Computed values

MgSn(BO3)2 (R-3) / r2SCAN shifted to the HSE06 gap / n(E ⊥ c) at 589 nm 1.79 / refractive index along the c axis at 589 nm 1.70
orthorhombic barium zirconium selenide (BaZrSe3) (Pnma, no. 62) / r2SCAN+rVV10 shifted to the HSE06 gap / refractive index na at 589 nm 3.59 / refractive index nb at 589 nm 3.50 / refractive index along the c axis at 589 nm 3.48
tetragonal Cs2I2ORb2 (I4/mmm, no. 139) / r2SCAN+rVV10 shifted to the HSE06 gap / n(E ⊥ c) at 589 nm 1.74 / refractive index along the c axis at 589 nm 1.84
triclinic C10H10Cl6OZr (P-1, no. 2) / r2SCAN+rVV10 shifted to the HSE06 gap / principal refractive index at 589 nm (46° from b) 1.74 / index of refraction at 42° to the a-axis for a wavelength of 589 nm 1.88 / refractive index at 589 nm at 12° to the c axis 1.98
trigonal AlIO6Sr (P-31c, no. 163) / r2SCAN shifted to the HSE06 gap / n(E ⊥ c) at 589 nm 1.79 / refractive index along the c axis at 589 nm 1.75
trigonal Br3I4TeTi3 (P3m1, no. 156) / r2SCAN+U+rVV10 shifted to the HSE06 gap / n(E ⊥ c) at 589 nm 2.83 / refractive index along the c axis at 589 nm 2.57
monoclinic BaCl5MnTl (C2/c, no. 15) / r2SCAN+U+rVV10 shifted to the HSE06 gap / refractive index at 589 nm at 7° to the c axis 1.72 / refractive index at 589 nm nearly normal to the bc plane 1.75 / refractive index nb at 589 nm 1.78
trigonal F6MoTl2 (P-3m1, no. 164) / r2SCAN+U shifted to the HSE06 gap / n(E ⊥ c) at 589 nm 1.87 / refractive index along the c axis at 589 nm 1.84